Simulation summary

TiN [Fm-3m], I at a vacancy trap on the N sublattice, I coordinated by 6 Ti and 12 N by r2SCAN => nearest I–Ti separation 2.47 angstrom, nearest I–N separation 3.02 angstrom, d(I–V_N) with the vacancy at the nearest ideal N site 0.00 angstrom